Simulation summary

r2SCAN+rVV10 run on clean TiN(100) slab, surface Ti atom (bonded to 5 N, and to O of the adsorbate; 0.1 Å below the adsorbate-free surface's top heavy atom; one of 2 alike) beside intact adsorbed RuCpEt(CO)2, areal coverage of 0.86 per square nanometer finished: shortest Ti–N bond length = 2.09 Å, longest Ti–N bond length = 2.15 Å, bond length between surface Ti and adsorbate O = 2.13 Å